Simulation summary

## InGaTeS [#160], ordered, space group Cm, 100% unlike pairs
HSE06+D3 results
total energy with respect to the Pm configuration with 100% unlike-atom pairs: -19.52 meV atom⁻¹